1. surface-hydroxylated m-HfO<sub>2</sub>(-111) (2.3 OH_t and 2.3 OH_br per nm²), Cl atom (in Cl3Hf; bonded to Hf, and to Hf of the surface; Cl-Hf 2.58 Å, Cl-surface Hf 2.73 Å) of the adsorbed product of the step O-H* + HfCl4 → O-HfCl3* + HCl, areal coverage of 0.76 per square nanometer: r2SCAN+rVV10 (remark: the product may have lower forms) vertical distance above the highest heavy atom of the adsorbate-free surface 0.9 Å
2. dehydrated amorphous SiO<sub>2</sub> with strained, exposed Si sites and 1.4 free OH/nm², F atom (bonded to Si of the surface; F-surface Si 1.57 Å) of reacted NF3 (split into FNO (with O from the slab, with no bond to the surface) and 2 × F (on Si)), areal coverage of 0.69 per square nanometer: r2SCAN+rVV10 (remark: one small patch, and a learned potential made the glass; the surface is metastable, as it has a lower form; other products may be lower) vertical distance above the highest heavy atom of the adsorbate-free surface 0.2 Å
3. clean amorphous InGaZnO<sub>4</sub> surface, N atom (in C8H24N4Ta; bonded to 2 C and Ta; N-C 1.45 to 1.46 Å, N-Ta 2.00 Å; one of 2 alike) of the adsorbed product of the step Ta(NMe2)5 → Ta(NMe2)4* + NMe2*, areal coverage of 0.86 per square nanometer: r2SCAN+rVV10 (remark: one small patch, and a learned potential made the glass; the product may have lower forms) vertical distance above the highest heavy atom of the adsorbate-free surface 2.4 Å
4. clean NiSi(010) (Pnma setting, b the shortest axis), F atom (bonded to W, and to Si of the surface; F-W 2.25 Å, F-surface Si 1.68 Å) of intact adsorbed WF6, areal coverage of 0.89 per square nanometer: r2SCAN+rVV10 (remark: the thin slab distorts; the surface is metastable, as it has a lower form; partly dissociated, with a bond stretched by over 18%; at best metastable, as a reacted form is lower) vertical distance above the highest heavy atom of the adsorbate-free surface 1.5 Å
5. Mo(110), with half a layer of O in threefold hollows (2×1), F atom (in F3S; bonded to S; F-S 1.55 Å; one of 2 alike) of reacted SF6 (split into F3S (on O) and 3 × F (on Mo)), coverage 0.89 per nm²: r2SCAN+rVV10 (remark: other products may be lower) vertical distance above the highest heavy atom of the adsorbate-free surface 2.3 Å
6. CoSi<sub>2</sub>(111) (bare, Si-Co-Si termination), W atom (in Cl2W; bonded to 2 Cl, and to 4 Si and 3 Co of the surface) of reacted WCl5 (split into Cl2W (on Co and Si), 2 × Cl (on Si) and Cl (on Co and Si)), areal coverage of 0.91 per square nanometer: r2SCAN+rVV10 (remark: other products may be lower) vertical distance above the highest heavy atom of the adsorbate-free surface 1.0 Å
7. (111)-oriented TiN with O on every N site of the next growth layer and H attached to one of every three such O atoms, F atom (bonded to Mo; F-Mo 1.85 Å; one of 2 alike) of intact adsorbed MoF6, areal coverage of 1.08 per square nanometer: r2SCAN+rVV10 (remark: an idealized termination; may be in another magnetic state; a bond of the surface opens) vertical distance above the highest heavy atom of the adsorbate-free surface 4.7 Å
8. hydroxylated α-Al2O3(0001), with 15.3 bridging OH per nm², F atom (in F4P; bonded to P; F-P 1.55 Å; one of 2 alike) of reacted PF5 (split into F4HOP (with OH from the slab, with no bond to the surface) and F (on Al)), coverage 0.73 per nm²: r2SCAN+rVV10 (remark: other products may be lower) vertical distance above the highest heavy atom of the adsorbate-free surface 4.5 Å
9. bare Rh(111), O atom (in C4MoO4; bonded to C; O-C 1.14 Å; one of 2 alike) of reacted Mo(CO)6 (split into C4MoO4 (on Rh) and 2 × CO (on Rh)), coverage 1.01 per nm²: r2SCAN+rVV10 (remark: other products may be lower) vertical distance above the highest heavy atom of the adsorbate-free surface 4.1 Å
10. bare m-ZrO<sub>2</sub>(-111) surface, N atom (in C6H18N3Zr; bonded to 2 C and Zr, and to Zr of the surface; N-C 1.46 to 1.47 Å, N-Zr 2.22 Å, N-surface Zr 2.37 Å) of reacted Zr(NMe2)4 (split into C6H18N3Zr (on O and Zr) and C2H6N (on Zr)), areal coverage of 0.75 per square nanometer: r2SCAN+rVV10 (remark: other products may be lower) vertical distance above the highest heavy atom of the adsorbate-free surface 1.3 Å
11. pristine (110) facet of rutile-type TiO<sub>2</sub>, N atom (in C6H18HfN3; bonded to 2 C and Hf; N-C 1.45 to 1.47 Å, N-Hf 2.07 Å) of the adsorbed product of the step Hf(NMe2)4 → Hf(NMe2)3* + NMe2*, areal coverage of 0.87 per square nanometer: r2SCAN+rVV10 (remark: the product may have lower forms) vertical distance above the highest heavy atom of the adsorbate-free surface 1.5 Å
12. bare Si(100), with buckled dimers (p(2×2)), Cl atom (in Cl2MoO; bonded to Mo; Cl-Mo 2.23 Å) of reacted MoOCl4 (split into Cl2MoO (on Si) and 2 × Cl (on Si)), coverage 0.85 per nm²: r2SCAN+rVV10 (remark: other products may be lower) vertical distance above the highest heavy atom of the adsorbate-free surface 3.2 Å
13. bare MgO(100), O atom (bonded to C, and to Mg of the surface; O-C 1.24 Å, O-surface Mg 2.10 Å) of intact adsorbed W(CO)6, coverage 0.71 per nm²: r2SCAN+rVV10 vertical distance above the highest heavy atom of the adsorbate-free surface 2.0 Å
14. clean Ru(0001) surface, F atom (bonded to C; F-C 1.38 Å; one of 2 alike) of intact adsorbed hexafluorobutadiene, areal coverage of 0.99 per square nanometer: r2SCAN+rVV10 vertical distance above the highest heavy atom of the adsorbate-free surface 3.0 Å
15. bare AlN(10-10), F atom (bonded to Al of the surface; F-surface Al 1.66 Å) of reacted NF3 (split into N (on N) and 3 × F (on Al)), coverage 1.08 per nm²: r2SCAN+rVV10 (remark: other products may be lower) vertical distance above the highest heavy atom of the adsorbate-free surface 1.7 Å